{"compound": "Y6AlGaSe4", "space_group": "C2/m, monoclinic", "method": "LAK", "remark": "doubtful: it includes the strain energy of another functional's geometry", "energy of mixing from Y3GaSe2 and Y3AlSe2 in the Immm structure [meV/atom]": 1.081}